Calculated properties

When La3FeSb5 (P63/mcm) is calculated with DFT-r2SCAN, the calculated density is 7.17 g cm⁻³, the cohesion energy is 4.16 eV/atom and the total DOS at the Fermi energy is 0.285 per eV per atom.

When YAuGe (P63mc) is calculated with DFT-r2SCAN, the calculated density is 9.48 g cm⁻³, the energy relative to competing phases is -101 meV per atom, the cohesion energy is 4.73 eV/atom and the total DOS at the Fermi energy is 0.132 per eV per atom.

When Zr8Ti (Pmma) is calculated with DFT-r2SCAN, the calculated density is 6.38 g cm⁻³, the energy relative to competing phases is 15 meV per atom, the cohesion energy is 5.56 eV/atom and the total DOS at the Fermi energy is 0.84 per eV per atom.

When Rb3Mn4F12 (P4/mmm) is calculated with DFT-r2SCAN, the calculated density is 4.11 g cm⁻³, the energy relative to competing phases is 19 meV per atom, the cohesion energy is 4.32 eV/atom and the total DOS at the Fermi energy is 0.11 per eV per atom.

We ran DFT-r2SCAN on Y2BeThO6 (Cmc21) and found that its calculated density is 6.59 g cm⁻³, its energy relative to competing phases is 121 meV per atom and its cohesion energy is 7.17 eV/atom.

We ran DFT-r2SCAN on Bi2Cd6O9 (P2) and found that its calculated density is 8.07 g cm⁻³, its energy relative to competing phases is 75 meV per atom and its cohesion energy is 3.34 eV/atom.

We ran DFT-r2SCAN on ThCo3Cu2 (P6/mmm) and found that its calculated density is 10.22 g cm⁻³, its energy relative to competing phases is 1 meV per atom, its cohesion energy is 4.75 eV/atom and its total DOS at the Fermi energy is 0.44 per eV per atom.

We ran r2SCAN+rVV10 on TlTaS3 (Pnma) and found that its calculated density is 6.96 g cm⁻³, its energy relative to competing phases is -36 meV per atom and its cohesion energy is 4.94 eV/atom.

When manganese(II) antimonate (P-31m) is calculated with r2SCAN+rVV10, the calculated density is 6.07 g cm⁻³, the energy relative to competing phases is 46 meV per atom and the cohesion energy is 4.62 eV/atom.

When yttrium monoantimonide (P63/mmc) is calculated with r2SCAN+rVV10, the calculated density is 5.75 g cm⁻³, the energy relative to competing phases is 82 meV per atom, the cohesion energy is 4.89 eV/atom and the total DOS at the Fermi energy is 0.11 per eV per atom. In the lab, YSb (Fm-3m) shows a density of 5.97 g/cm³ (298 K) and a cohesive energy of 4.72 eV per atom (heats of formation).

When Li2Y2MoO5 (C2/c) is calculated with r2SCAN+U, the calculated density is 4.69 g cm⁻³ and the energy relative to competing phases is 191 meV per atom.

When silicon(IV) oxide (P63/mmc) is calculated with DFT-PBE, the calculated density is 1.55 g cm⁻³, the energy relative to competing phases is 26 meV per atom and the cohesion energy is 6.36 eV/atom. Experimentally, SiO2 (amorphous, fused quartz fiber) has a density of 2.2 g/cm³. Experimentally, SiO2 (quartz, P3121) has a cohesive energy of 1851 kJ/mol, or 6.395 eV per atom (0 K).

When Al3SbSe4 (P21/m) is calculated with r2SCAN+rVV10, the calculated density is 4.03 g cm⁻³, the energy relative to competing phases is 38 meV per atom and the cohesion energy is 3.92 eV/atom.

We ran vdW-DF-cx on CdInS2Cl (P3m1) and found that its calculated density is 4.77 g cm⁻³.

We ran r2SCAN+U on NiCrO(AsO4) (C2/c) and found that its calculated density is 4.80 g cm⁻³.

We ran r2SCAN+rVV10 on Bi25O24Cl27 (Pm) and found that its calculated density is 6.91 g cm⁻³, its energy relative to competing phases is 22 meV per atom and its cohesion energy is 3.67 eV/atom.